Q: What does r²SCAN give for the 16 O atoms (those within 4 Å of the defect) at an O vacancy holding one H (charge -1; as H on metal; the missing O was bonded to 1 In, 2 Ga and 1 Zn; nearest metals In at 1.6 Å, Ga at 2.0 Å, Ga at 2.1 Å, Zn at 2.7 Å and Ga at 3.5 Å) in amorphous In-Ga-Zn oxide (In:Ga:Zn = 2:3:1) (remark: not checked against measurements; a learned potential made the glass; it may ionize in a larger cell; metals trap two of the electrons, and in HSE06 such forms are almost never as stable as charge +1; without the cell's charged background, about 0.2 eV higher per unit of positive charge)?
A: The average defect-induced change in the initial-state O 1s binding energy of the same atoms is -0.11 eV.

Task: estimate the r²SCAN result for the 12 non-hydroxyl O atoms (those within 4 Å of the defect) at interstitial H (charge +1; as a hydroxyl; nearest metals Zn at 2.2 Å, In at 2.5 Å, Zn at 2.5 Å, In at 2.5 Å and In at 2.6 Å) in In-Ga-Zn oxide (amorphous, 5:1:6 metal atomic ratio) (remark: not checked against measurements; a learned potential made the glass; without the cell's charged background, about 0.2 eV higher per unit of positive charge).
Answer: average defect-induced change in the initial-state O 1s binding energy of the same atoms 0.17 eV

Q: What does r²SCAN give for the 108 O atoms in In-Ga-O in the amorphous phase (In:Ga at. ratio 1:2) (defect-free, quenched sample 3) (remark: not checked against measurements; a learned potential made the glass)?
A: The site-averaged O 1s binding energy shift ΔEB neglecting final-state effects for the 22 atoms with a first coordination shell of 3 Ga, relative to the overall O average is 0.23 eV, the initial-state O 1s BE shift vs. the overall O mean, averaged over the 21 atoms with 2 In and 1 Ga nearest neighbors is -0.33 eV, the initial-state O 1s BE shift vs. the overall O mean, averaged over the 12 atoms with 2 In and 2 Ga nearest neighbors is 0.10 eV, the initial-state O 1s BE shift vs. the overall O mean, averaged over the 7 atoms with 3 In and 1 Ga nearest neighbors is -0.06 eV, the initial-state O 1s BE shift vs. the overall O mean, averaged over the 33 atoms with 1 In and 2 Ga nearest neighbors is -0.05 eV and the initial-state O 1s BE shift vs. the overall O mean, averaged over the 10 atoms with 1 In and 3 Ga nearest neighbors is 0.33 eV.

Q: What does r²SCAN give for the 11 O atoms (those within 4 Å of the defect) at interstitial H (charge -1; as H on metal; nearest metals In at 1.8 Å, In at 2.3 Å, In at 2.5 Å, In at 3.1 Å and In at 3.1 Å) in In-Zn-O in the amorphous phase (In:Zn at. ratio 5:1) (remark: not checked against measurements; a learned potential made the glass; usually not the lowest form at this charge; includes a lasting rearrangement of the glass; without the cell's charged background, about 0.2 eV higher per unit of positive charge)?
A: The average defect-induced change in the initial-state O 1s binding energy of the same atoms is -0.10 eV.

Q: What does r²SCAN give for the 13 O atoms (those within 4 Å of the defect) at an O vacancy holding one H (charge -1; as H on metal; the missing O was bonded to 3 Ga; nearest metals Ga at 1.7 Å, Ga at 1.7 Å, Ga at 1.7 Å, Ga at 3.5 Å and Ga at 3.7 Å) in amorphous In-Ga-Zn oxide (In:Ga:Zn = 1:4:1) (remark: not checked against measurements; a learned potential made the glass; metals trap two of the electrons, and in HSE06 such forms are almost never as stable as charge +1; without the cell's charged background, about 0.2 eV higher per unit of positive charge)?
A: The average defect-induced change in the initial-state O 1s binding energy of the same atoms is -0.16 eV.

Task: estimate the r²SCAN result for the 12 O atoms (those within 4 Å of the defect) at an O vacancy (charge +2; the missing O was bonded to 1 In, 2 Ga and 1 Zn; nearest metals Zn at 2.2 Å, Ga at 2.3 Å, Ga at 2.4 Å, In at 2.5 Å and Zn at 3.4 Å) in In-Ga-Zn oxide (amorphous, 3:1:2 metal atomic ratio) (remark: not checked against measurements; a learned potential made the glass; without the cell's charged background, about 0.2 eV higher per unit of positive charge).
Answer: average defect-induced change in the initial-state O 1s binding energy of the same atoms 0.21 eV